Simulation summary

## cubic WAg intermetallic (No. 221), pressure: 12 GPa
r2SCAN+SOC results
density of states within about 0.2 eV of the Fermi level: 1.118 states/eV per atom
mean Fermi velocity: 3.820 10⁵ m/s